rhombohedral cadmium chloride (CdCl2) (R-3m, rhombohedral), +1.5% equibiaxial strain in (0001), other strain components zero by rev-vdW-DF2 → lowest optical-branch frequency at the BZ center (negative for an imaginary mode) 123.8 cm^-1
NaLuO2 (R-3m) by PET-MAD-S 1.6 (machine-learned potential) → lowest optical-branch frequency at the BZ center (negative for an imaginary mode) 139.5 cm^-1
cubic antiperovskite Ca3SnO, -1.5% equibiaxial strain in (001) by DFT (PBE) → lowest optical-branch frequency at the BZ center (negative for an imaginary mode) 105.2 cm^-1
tetragonal Fe2CoPd (P4/mmm, tetragonal) by PET-OMat-S (machine-learned potential) → lowest optical-branch frequency at the BZ center (negative for an imaginary mode) 125.5 cm^-1
NbGa2 (P6/mmm) by r2SCAN meta-GGA → lowest optical-branch frequency at the BZ center (negative for an imaginary mode) 82.08 cm^-1
trigonal CaMg2Bi2 (P-3m1, trigonal), +3% [0001] uniaxial strain by DFT-LDA → lowest optical-branch frequency at the BZ center (negative for an imaginary mode) 59.77 cm^-1
tetragonal CdAl7 (P4/mmm, tetragonal) by r2SCAN meta-GGA → lowest optical-branch frequency at the BZ center (negative for an imaginary mode) 100.6 cm^-1
alpha-zirconium by DFT (PBEsol) → lowest optical-branch frequency at the BZ center (negative for an imaginary mode) 66.37 cm^-1
NiRu (P4/mmm) by r2SCAN meta-GGA → lowest optical-branch frequency at the BZ center (negative for an imaginary mode) 183.9 cm^-1
α-molybdenum disilicide, 12 GPa by PET-OMAD-S (machine-learned potential) → lowest optical-branch frequency at the BZ center (negative for an imaginary mode) 305.8 cm^-1
trigonal In2AlSb2As (P3m1, trigonal) by r2SCAN meta-GGA → lowest optical-branch frequency at the BZ center (negative for an imaginary mode) 34.50 cm^-1
matlockite (PbFCl) (P4/nmm, tetragonal), under uniaxial strain of -4.5% in the [001] direction, other dimensions fixed by DFT (PBEsol) → lowest optical-branch frequency at the BZ center (negative for an imaginary mode) 53.09 cm^-1, orientationally averaged electronic relative permittivity ε_r,∞ 4.920, directionally averaged long-wavelength refractive index 2.218, optical birefringence (extraordinary minus ordinary) -0.109 [lab value: unstrained PbFCl (P4/nmm): refractive index 2.15 (single crystal, at 420 nm)]